Simulation summary

InCu₂Mg, (110) slab, thickness ~11 Å, Ag replacing the outermost Cu atoms by GGA-PBEsol -> average nearest-neighbor distance 2.702 Å, thickness between the outermost atoms 9.462 Å, nearest-neighbour distance from a substitution site to the rest of the slab 2.692 Å
Ba2Ir3O9 in I23 by TM -> near-Fermi-level density of states (DOS, window half-width ≈ 0.4 eV) 0.554 states/eV per atom
Ag₂SrTe₂ in I4/mmm, #139, V_Ag⁰ center, supercell of 25 atoms by r²SCAN -> average outward movement of the atoms coordinating the defect site -0.039 Å, largest displacement of a host atom 0.068 Å
Al₂CaAs₂ in R-3m, #166, As_Al⁰ center, supercell of 65 atoms by r²SCAN -> average outward movement of the atoms coordinating the defect site 0.108 Å, largest displacement of a host atom 0.175 Å
Ti₁₁Sb₅ in C2, #5, Nᵢ⁰ center, 32-site supercell, μ_Sb at the Sb-rich limit by PET-OMat-S (machine-learned potential) -> E_form -1.85 eV
TaPtNiCu in I-4m2 by r²SCAN -> volume per atom 13.7 Å³ per atom
Ga₃Ni₄Mg(10-10) in R-3m, #166, film 3.6 angstroms in thickness by r2SCAN+rVV10 -> near-Fermi-level density of states (DOS, window half-width ≈ 0.2 eV) 0.541 states/eV per atom
Co₃RhMn₄ in I4/mmm, #139, V_Co⁰ center (site 1 of 2), supercell of 32 atoms by LDA -> near-Fermi-level density of states (DOS, window half-width ≈ 0.4 eV) 1.031 states/eV per atom, spin polarization P close to the Fermi level 52.28 %, cell spin magnetic moment 60.76 μB, maximum local spin moment 2.743 μB
BiSr₃S₄(100) in I4/mmm, #139, film 9.0 angstroms in thickness by HSE (remark: doubtful: it includes the strain energy of another functional's geometry) -> surface energy 0.31 J m-2
NbTi₂B₄ in Immm, #71, Ta_Nb center, 1 of 5 replaced by SCAN -> near-Fermi-level density of states (DOS, window half-width ≈ 0.4 eV) 0.290 states/eV per atom
TaNbNiSi2 in Cm by r²SCAN -> near-Fermi-level density of states (DOS, window half-width ≈ 0.4 eV) 0.288 states/eV per atom, G_VRH 139.9 GPa, polycrystalline Young's modulus (Hill) 347.4 GPa, Nb₂NiSi₂–Ta₂NiSi₂ mixing energy (Immm endmembers as reference) -1.473 meV atom⁻¹, Poisson's ratio νH in the Hill approximation 0.242, longitudinal wave speed cL in a polycrystal 6.681 km s⁻¹
Hg3STe2 in Imm2, (100) surface, 11.2 Å film by GGA-PBEsol -> ionisation energy 5.04 eV
Sc₄PAsBi₂ in P2/m, #10, V_Bi⁰ center (site 2 of 2), supercell of 32 atoms by HSE03 -> near-Fermi-level density of states (DOS, window half-width ≈ 0.4 eV) 0.313 states/eV per atom
Hg₂MgSTe₂ in Cm, #8, V_Hg⁰ center (next to 2 S and 2 Te), 36 atoms per supercell, pure elements as reference by WC (remark: doubtful: it includes the strain energy of another functional's geometry) -> E_form 1.71 eV
YCu2O4 in C2/c, Ag substituting for Cu, 1 in 8 by r²SCAN -> substitution energy 1.40 eV
Ga₅Sr in P6/mmm, #191 by GGA-PBEsol -> elastic stiffness constant C33 76.94 GPa, elastic stiffness constant C44 24.84 GPa, Poisson's ratio νH in the Hill approximation 0.351, longitudinal wave speed cL in a polycrystal 3.403 km s⁻¹, polycrystalline transverse sound velocity 1.632 km s⁻¹, ΘD (elastic) 200.2 K
ordered Hf₀.₅Zr₀.₅Ni₂ in F-43m, #216, Hf_Zr⁰ center, supercell of 24 atoms by HSE -> near-Fermi-level density of states (DOS, window half-width ≈ 0.4 eV) 0.503 states/eV per atom
NiFeNbMg in F-43m, #216 by GGA-PBEsol -> near-Fermi-level density of states (DOS, window half-width ≈ 0.4 eV) 0.845 states/eV per atom
Mo₄S₂SeTe₅ in P3m1, #156, P_S center (site 2 of 2), 1 of 6 replaced by r2SCAN+rVV10 -> substitution energy 1.27 eV
Ga₂Zn₂Hf(110) in Cmcm, #63, film 7.6 angstroms in thickness by r2SCAN+rVV10+SOC (remark: doubtful: it includes the strain energy of another functional's geometry) -> surface energy 1.77 J m-2
Mn2FeB2 in P4/mbm by LDA -> near-Fermi-level density of states (DOS, window half-width ≈ 0.2 eV) 0.975 states/eV per atom, spin polarization P close to the Fermi level 7.54 %, maximum local spin moment 1.343 μB
InZrSc(100) in I4mm, #107, film 8.2 angstroms in thickness by HSE -> near-Fermi-level density of states (DOS, window half-width ≈ 0.2 eV) 0.724 states/eV per atom
Sc4InAlN6 in P3m1, O substituting for N (site 1 of 6), 1 in 24 by r²SCAN -> substitution energy -2.80 eV
RbCrF6 in R-3 by rMS-RPBEl -> maximum local spin moment 0.976 μB
Pd₃ZrSc₂(110) in P4/mmm, #123, film 6.8 angstroms in thickness by GGA-PBEsol -> near-Fermi-level density of states (DOS, window half-width ≈ 0.2 eV) 0.803 states/eV per atom
HgCaBr₂(11-20) in R-3m, #166, film 6.2 angstroms in thickness by GGA-PBEsol -> average nearest-neighbor distance 2.912 Å, film thickness t from the outermost nuclear positions 4.284 Å, closest atom–atom distance 2.720 Å
Sn₃InIr₂Ca₂(010) in Cm, #8, film 6.5 angstroms in thickness by HSE12s (remark: doubtful: it includes the strain energy of another functional's geometry) -> surface energy 1.18 J m-2
V₂SeS₃N₆Cl₄ in P1, #1 by PET-OMat-S+D3(BJ) (machine-learned potential) -> K0 13 GPa
wurtzite ZnTe in P63mc, Ca substituting for Zn, 1 in 18 by r²SCAN -> unit-cell parameter a 4.351 Å, c-axis lattice parameter 7.162 Å, average nearest-neighbor distance at the 4-coordinate dopant site 2.966 Å, per-atom volume change ΔV/V0 2.688 %
Sc₅AsSe₄ in Immm, #71, As_Se⁰ center (site 1 of 2), supercell of 30 atoms by LDA -> near-Fermi-level density of states (DOS, window half-width ≈ 0.4 eV) 0.543 states/eV per atom
Ni₇Zr₄Ge₆ in Im-3m, #229, Sb_Ge center, 1 of 12 replaced by HSE -> near-Fermi-level density of states (DOS, window half-width ≈ 0.4 eV) 0.604 states/eV per atom
MoWVGe₆(100) in Fmm2, #42, film 9.3 angstroms in thickness by WC -> near-Fermi-level density of states (DOS, window half-width ≈ 0.2 eV) 0.758 states/eV per atom, spin polarization P close to the Fermi level -4.19 %, maximum local spin moment 1.538 μB